Computed values

* ordered In0.5Ga0.5As (P3m1), (11-20) slab, 10.3 Å film: PBEsol E_surf 0.48 J m-2
* C54 titanium disilicide (Fddd), (001) slab, 8.6 Å film: SevenNet-0 (machine-learned potential) E_surf 1.22 J m-2
* NiAs-type chromium monoantimonide, (10-10) slab, 13.5 Å film: MACE-MPA-0 (machine-learned potential) E_surf 0.85 J m-2
* ordered Hf0.5Ti0.5Si (P21/m), (010) slab, 5.6 Å film: PBEsol (remark: doubtful: it includes the strain energy of another functional's geometry) E_surf 2.09 J m-2
* TaNb4Ru5 (C2/m), (100) surface, 13.2 Å film: SevenNet-0 (machine-learned potential) E_surf 1.52 J m-2
* chalcopyrite CGSe, (110) slab, 8.0 Å film: RPBE (remark: doubtful: it includes the strain energy of another functional's geometry) E_surf 0.25 J m-2
* ordered Ga0.5Al0.5Sb (R3m), (11-20) slab, 6.6 Å film: PBE E_surf 0.52 J m-2
* ScInAlN3 (P3m1), (11-20) surface, 9.4 Å film: LDA (remark: doubtful: it includes the strain energy of another functional's geometry) E_surf 2.25 J m-2
* ordered Mo0.5W0.5Si2 (Cmmm), (100) slab, 9.0 Å film: MACE-MPA-0 (machine-learned potential) E_surf 2.07 J m-2
* ordered MoAs0.5P0.5 (Pmc21), (010) slab, 19.2 Å film: PET-MAD-S 1.6 (machine-learned potential) E_surf 2.40 J m-2
* C3 Hf2 Zr1 (P-3m1), (10-10) slab, 11.3 Å film: optB88-vdW (remark: doubtful: it includes the strain energy of another functional's geometry) E_surf 4.27 J m-2
* ordered In0.5Ga0.25Al0.25As (Cm), (010) slab, 10.5 Å film: MS2 (remark: doubtful: it includes the strain energy of another functional's geometry) E_surf 0.64 J m-2
* defect stannite zinc gallium sulfide, (101) slab, 4.7 Å film: PBE+U (remark: doubtful: it includes the strain energy of another functional's geometry) E_surf 0.50 J m-2
* Cu1 Ni1 (P-6m2), (11-20) slab, 6.2 Å film: MEAM (force field) E_surf 1.62 J m-2
* Ir1 Ru1 (P-6m2), (11-20) slab, 6.8 Å film: PBEsol E_surf 3.70 J m-2
* HgZnO2 (P3m1), (11-20) surface, 10.0 Å film: PBE+D3 (remark: doubtful: it includes the strain energy of another functional's geometry) E_surf 0.88 J m-2
* Heusler LiAg2Sn, (110) slab, 9.3 Å film: PBE+D2 (remark: doubtful: it includes the strain energy of another functional's geometry) E_surf 1.27 J m-2
* B1 strontium monoxide, (001) slab, 12.8 Å film: PBEsol E_surf 0.57 J m-2
* La1 Sc1 Te1 (P4/nmm), (100) slab, 6.7 Å film: MACE-MPA-0 (machine-learned potential) E_surf 0.73 J m-2
* Ga5AsSb4 (I-4), (100) surface, 19.0 Å film: PBEsol E_surf 0.73 J m-2
* Ag1 Cu1 S2 (P21/c), (010) slab, 7.2 Å film: PBEsol (remark: doubtful: it includes the strain energy of another functional's geometry) E_surf 0.67 J m-2
* Al1 Ga1 S3 (C2/m), (001) slab, 6.8 Å film: PBEsol E_surf 0.69 J m-2
* rocksalt lanthanum monotelluride, (110) slab, 13.6 Å film: PBEsol E_surf 0.79 J m-2
* Nb3CN2 (P-6m2), (11-20) surface, 9.0 Å film: r²SCAN+D3(BJ) (remark: doubtful: it includes the strain energy of another functional's geometry) E_surf 3.39 J m-2